Simulation summary

Q: What does r²SCAN ΔSCF on r²SCAN+rVV10 geometries give for a surface Co atom (bonded to 9 Co, and to C of the adsorbate; level with the adsorbate-free surface's top heavy atom; one of 2 alike) beside intact adsorbed Mo(C6H6)2 on clean Co(0001) surface (coverage 1.19 per nm²) (remark: its lab check passed, but had no case like this; partly dissociated, with a bond stretched by over 18%; about the mean of a spin-split line)?
A: The XPS chemical shift of Co 2p3/2 from the substrate component is -0.09 eV, the ΔBE_initial(Co 2p3/2) vs. substrate peak is -0.10 eV and the relaxation contribution to the Co 2p3/2 chemical shift with respect to the substrate peak is 0.01 eV.